Computed values

compound  case  method  remark  Bader atomic charge q(Si) in the electronic ground state [e]  atoms-in-molecules (AIM) charge on Si with the core vacancy present and its charge counted [e]  ΔN_Bader of the adsorbate (core-hole state minus ground state, overestimates charge transfer)
dehydrated amorphous SiO₂ with strained, exposed Si sites and 1.4 free OH/nm²  Si atom (in C8H11O2Si; bonded to 2 O and C, and to O of the surface) of reacted SiPh(OMe)3 (split into C8H11O2Si (on O) and CH3O (on Si)), surface coverage 0.69 nm⁻²  r2SCAN on r2SCAN+rVV10 geometries  one small patch, and a learned potential made the glass; the surface is metastable, as it has a lower form; other products may be lower  3.12  3.02  0.19